We ran DD-PBE0 on HSE06 geometries on a Fe atom occupying an In lattice site in cubic In2O3 (charge +2, spin 3/2, on the In site with 6 O at a mean 2.18 Å, about S6 symmetry, nucleus: In with 6 O at 2.17 to 2.23 Å, 5.07 Å from the atom with the most spin, mean of 6 alike) (remark: the isotropic part lacks core polarization) and found that its isotropic ¹¹⁵In hyperfine coupling a is 1.03 MHz and its axial ¹¹⁵In hyperfine coupling b (A∥ = a + 2b) is 0.13 MHz.